Computed values

[transition-state theory on ωB97M-V//r²SCAN+rVV10] OH-terminated amorphous SiO2 (4.1 OH nm⁻²), Mo(CO)6 adsorbed on a full inhibitor layer of HCOOH (bound by HCOOH + OH* → CHO2* + H2O; 4.1 per nm²), less one molecule per cell,, surface cell area 1.45 nm² (remark: not checked against measurements; one patch of a glass that a learned potential made; the slab has a lower form; with estimated vibrations): Arrhenius activation energy of molecular desorption at 250 °C = 0.84 eV, lg(k_des/s⁻¹), molecular desorption, T = 150 °C = 6.4, lg(k_des/s⁻¹), molecular desorption, T = 250 °C = 8.3, lg(k_des/s⁻¹), molecular desorption, T = 350 °C = 9.6
[transition-state theory on r²SCAN+rVV10] bare W(110), tetrakis(ethylmethylamido)hafnium adsorbed on a full inhibitor layer of acetylacetone (enol) (bound by Hacac → C5H7O2* + ½ H2; 2.7 per nm²), less one molecule per cell,, 1.48 nm² cell (remark: not checked against measurements; with estimated vibrations): Arrhenius activation energy of molecular desorption at 250 °C = 0.96 eV, log10 of the prefactor of molecular desorption in s⁻¹ at 250 °C = 20.4, lg(k_des/s⁻¹), molecular desorption, T = 150 °C = 9.0, lg(k_des/s⁻¹), molecular desorption, T = 250 °C = 11.2, lg(k_des/s⁻¹), molecular desorption, T = 350 °C = 12.7
[transition-state theory on HSE06-D3(BJ)//r²SCAN+rVV10] amorphous HfO2 bearing 6.7 fluorine atoms per square nanometer, butanethiol adsorbed, surface cell area 1.19 nm² (remark: not checked against measurements; includes a rearrangement of the surface; one patch of a glass that a learned potential made; the slab has a lower form): Arrhenius activation energy of molecular desorption at 250 °C = 1.38 eV, lg(k_des/s⁻¹), molecular desorption, T = 150 °C = 1.5, lg(k_des/s⁻¹), molecular desorption, T = 250 °C = 4.7, lg(k_des/s⁻¹), molecular desorption, T = 350 °C = 6.8, lg(k_des/s⁻¹), molecular desorption, T = 450 °C = 8.3
[transition-state theory on HSE06-D3(BJ)//r²SCAN+rVV10] OH-terminated amorphous Al2O3 (7.2 OH nm⁻²), trimethylaluminium adsorbed on a full inhibitor layer of bis(dimethylamino)dimethylsilane (bound by SiMe2(NMe2)2 + H* → SiC4H12N* + C2H7N; 1.8 per nm²), surface cell area 1.11 nm² (remark: not checked against measurements; one patch of a glass that a learned potential made; the slab has a lower form; with estimated vibrations): Arrhenius activation energy of molecular desorption at 250 °C = 1.66 eV, lg(k_des/s⁻¹), molecular desorption, T = 150 °C = 0.1, lg(k_des/s⁻¹), molecular desorption, T = 250 °C = 3.9, lg(k_des/s⁻¹), molecular desorption, T = 350 °C = 6.4
[transition-state theory on r²SCAN+rVV10] bare Cu(111), HfCl4 adsorbed on a full inhibitor layer of pyrrole (bound by pyrrole → C4H4N* + ½ H2; 4.0 per nm²), less one molecule per cell,, 1.48 nm² cell (remark: not checked against measurements; the inhibitors move aside, over an unknown barrier; with estimated vibrations): Arrhenius activation energy of molecular desorption at 250 °C = 2.06 eV, log10 of the prefactor of molecular desorption in s⁻¹ at 250 °C = 16.8, lg(k_des/s⁻¹), molecular desorption, T = 150 °C = -7.8, lg(k_des/s⁻¹), molecular desorption, T = 250 °C = -3.0, lg(k_des/s⁻¹), molecular desorption, T = 350 °C = 0.1
[transition-state theory on optB88-vdW//r²SCAN+rVV10] Ru (0001), bare, MoCl5 adsorbed on a full inhibitor layer of ethanol (bound by EtOH → C2H5O* + ½ H2; 5.7 per nm²), less one molecule per cell,, surface cell area 1.57 nm² (remark: not checked against measurements; the inhibitors move aside, over an unknown barrier; with estimated vibrations): Arrhenius activation energy of molecular desorption at 400 °C = 4.17 eV, lg(k_des/s⁻¹), molecular desorption, T = 250 °C = -21.6, lg(k_des/s⁻¹), molecular desorption, T = 400 °C = -12.6, lg(k_des/s⁻¹), molecular desorption, T = 550 °C = -6.9
[transition-state theory on rev-vdW-DF2//r²SCAN+rVV10] non-crystalline Si3N4 with 4.3 surface NH2 and 4.3 surface NH per square nanometer, HfCl4 adsorbed on a full inhibitor layer of benzotriazole (bound by benzotriazole + NH2* → C6H4N3* + NH3; 3.4 per nm²), less one molecule per cell,, surface cell area 1.16 nm² (remark: not checked against measurements; one patch of a glass that a learned potential made; the slab has a lower form; with estimated vibrations): Arrhenius activation energy of molecular desorption at 250 °C = 1.07 eV, lg(k_des/s⁻¹), molecular desorption, T = 150 °C = 6.0, lg(k_des/s⁻¹), molecular desorption, T = 250 °C = 8.5, lg(k_des/s⁻¹), molecular desorption, T = 350 °C = 10.1
[transition-state theory on optB88-vdW//r²SCAN+rVV10] Mo (110), bare, MoCl5 adsorbed on a full inhibitor layer of trimethoxy(phenyl)silane (bound by SiPh(OMe)3 → SiC9H13O3* + ½ H2; 1.3 per nm²), surface cell area 1.54 nm² (remark: not checked against measurements; with estimated vibrations): Arrhenius activation energy of molecular desorption at 400 °C = 3.48 eV, lg(k_des/s⁻¹), molecular desorption, T = 250 °C = -15.5, lg(k_des/s⁻¹), molecular desorption, T = 400 °C = -8.0, lg(k_des/s⁻¹), molecular desorption, T = 550 °C = -3.2